Computed values

Ca2GeSi in Amm2 | r²SCAN | L* (CIELAB colour): 70 | a*: -5 | yellowness (b*): -4 | chroma (C*ab): 6